Calculated properties

| compound | system | theory | remark | ¹⁷O quadrupolar coupling constant C_Q [MHz] | quadrupolar asymmetry parameter ηQ |
|---|---|---|---|---|---|
| InGaZnO4 (amorphous, low density, 4.75 g/cm³) | O atom (bonded to 1 In and 2 Ga; 3.30 Å from the defect) at an O vacancy (charge +2; the missing O was bonded to 3 In and 1 Ga; nearest metals In at 2.0 Å, Ga at 2.2 Å, In at 2.4 Å, In at 2.8 Å and Zn at 3.5 Å) | DFT (r2SCAN) | such values missed their lab check; a learned potential made the glass | 4.57 | 0.52 |